| compound | symmetry | case | theory | remark | result |
|---|---|---|---|---|---|
| Mo3Ag | No. 65 | (010) surface, 6.5-Å-thick slab | r²SCAN+rVV10 | - | surface energy σ 2.60 J/m^2 |
| ordered K2.5Li0.5Sb | No. 166 | - | PBEsol | - | lowest ω_opt(Γ) (< 0 if imaginary) 36.68 cm^-1 |
| Ba5Mg | No. 12 | (100) surface, 6.8-Å-thick slab | r2SCAN | - | mean nearest-neighbor separation 3.831 Å; distance between the top and bottom atomic planes of the slab 4.132 Å; min. internuclear distance 3.699 Å |
| CaHgSn | No. 186 | - | HSE12s | - | theoretical band gap Eg 0.00 eV |
| CsFeMo2O8 | No. 164 | neutral vacant molybdenum site (Va_Mo), cell size N_atoms = 36 | HSE06 | not the ground state; doubtful | theoretical widest band gap in the vicinity of the Fermi level 2.922 eV |
| Ca2IrPd3Sn4 | No. 115 | substitutional indium impurity at the tin site (In_Sn) (site 1 of 3), substituted fraction x = 1/16 | PBEsol | - | ΔE_sub 0.08 eV |
| CdSnSeTe | No. 160 | neutral vacant tellurium site (Va_Te), supercell size: 28 atoms, reference: pure elements | rev-vdW-DF2 | - | ΔEf 1.31 eV |
| MnCo5Zn2 | No. 139 | (100) surface, 10.0-Å-thick slab | PBEsol | - | surface energy σ 2.28 J/m^2 |